intermetallic Sc$_2$CoCuSn$_2$ (P$\bar{4}$m2) was studied in r2SCAN meta-GGA, where its largest atomic magnetic moment equals 1.58 μ_B, its magnetic polarization J equals 0.00 T, its magnitude of the spin polarization at the Fermi level equals 0.00 % and its min(E$_{non}$-FM) − E$_{FM}$ equals -21 meV per magnetic atom. Within r2SCAN meta-GGA, the (01-12) surface of delafossite YCuO2 (R-3m) is found to have an IP of 4.57 eV. Within Boltzmann equation in r2SCAN, with Ti's mass set to 118.7, LN-type ZnTiO$_3$ (temperature: 300, mass of: Ti, mass: 118.7) is found to have a r2SCAN Boltzmann-transport lattice thermal conductivity κ$_{lat}$ at 300 K, averaged over x, y and z, with the mass of one element artificially changed of 5.51 W/mK, a lattice thermal conductivity along the most conductive direction at 300 K (BTE, r2SCAN, atomic mass of one element changed) of 5.99 W/mK, a κ$_{lat}$ along the lowest-conductivity axis (T = 300 K, BTE, r²SCAN, mass of one atomic species changed) of 5.27 W/mK, a κ$_L$,max/κ$_L$,min at 300 K (r²SCAN, BTE, mass of one element modified) of 1.14, a r2SCAN BTE isotope-pure κ$_{ph}$ at T = 300 K, averaged over directions, with one element assigned a different mass of 5.56 W/mK and a mean phonon Γ/ω at 300 K (r2SCAN BTE, atomic mass of one species altered) of 3.38 %. Within DFT (PBEsol), intermetallic Ti$_2$Pd$_2$Au (001) (Cmcm) is found to have a surface formation energy of 1.74 J/m2. magnesium cadmium zinc sulfide (MgCdZn$_2$S$_4$) (I$\bar{4}$2m) was studied in r2SCANh, where its computed bandgap energy equals 3.25 eV. CsAcNb2O7 (P4/mmm) was studied in r2SCAN meta-GGA, where its computed direct band gap equals 2.32 eV. The (112) surface of hafnium nitride (Hf$_5$N$_2$) (C2/c) was studied in r2SCAN meta-GGA, where its work function φ equals 3.95 eV. Within r2SCAN+rVV10, V-phase Sc$_2$AlSi$_2$ is found to have a B$_0$ of 109 GPa. Within HSE06, on the structure from r2SCAN, of the electrons alone, at long wavelengths, Zn3Ta2O8 (C2/c) is found to have a HSE06 birefringence of 0.066 and an index of refraction calculated with HSE06 of 1.965. Within r2SCAN meta-GGA, Al2TeO6 (P42/mnm) is found to have a G of 147 GPa and a tensile modulus of 363 GPa. cadmium palladium oxide (Cd$_6$PdO$_8$) (Fm$\bar{3}$m) (temperature: 300) was studied in Boltzmann equation in the hybrid HSE06, where its direction-averaged lattice thermal conductivity κ$_{lat}$ at 300 K from the HSE06 phonon BTE equals 4.69 W/mK, its smallest principal value of the HSE06 BTE lattice thermal conductivity tensor at 300 K equals 4.69 W/mK, its κ$_L$,max/κ$_L$,min at 300 K (HSE06, BTE) equals 1.00, its mean relative phonon linewidth at 300 K (BTE, HSE06) equals 4.07 % and its κ$_C$/(κ$_P$ + κ$_C$) at 300 K (phonon BTE, HSE06) equals 8.84 %. Within r2SCAN+U, cesium vanadium fluoride (Cs$_3$VF$_8$) (Cm) is found to have a density ρ of 4.15 g/cc and a decomposition energy (negative if stable) of 31 meV/atom.